Simulation summary

Compound, Symmetry, Method, Volume [Å³/atom]
Ca3Ni2Si4, "C2/m, No. 12", r²SCAN, 19
SmNiGe2, "Cmcm, No. 63", r²SCAN, 18
Sr6Se5, C2/m, r²SCAN+rVV10, 33
RbV2TeO8, P-3, r²SCAN, 16
ScTaPd2Sn2, Pmn21, r²SCAN, 21
SrCoSi2, "R-3m, No. 166", r²SCAN, 19
C22H24N2NiO8, "P-1, No. 2", r²SCAN+rVV10, 9
K2CeNpTe4, "P2/m, No. 10", r²SCAN+rVV10, 37
BiZnF5, C2/c, r²SCAN, 16
Y6CuSe5, "C2/m, No. 12", r²SCAN, 24
Sc4Co4Ga, C2/m, r²SCAN, 16
Y4Au5In, "P4/mmm, No. 123", r²SCAN, 23
C2H8Cl3CuN, "P-1, No. 2", r²SCAN+rVV10, 11
Tl2NpCl4F2, C2/m, r²SCAN+rVV10, 25
Co2Ni5Cu2, "C2/m, No. 12", r²SCAN, 11
Rb3Ag2CeBr9, "C2/m, No. 12", r²SCAN+rVV10, 34
Au4BiSb, Amm2, r²SCAN, 23
CuCrHfS4, "Imma, No. 74", r²SCAN, 19
LaGdIr2P2O2, "P4mm, No. 99", r²SCAN, 17
C6H38B2MgN18, "R-3, No. 148", r²SCAN+rVV10, 8
CsRbRuF6, "P312, No. 149", r²SCAN, 23
BaAgIn2Ge, "I4mm, No. 107", r²SCAN, 26
RbAg2Br4, P42/mmc, r²SCAN+rVV10, 35
CsPaGeO5, C2/c, r²SCAN, 18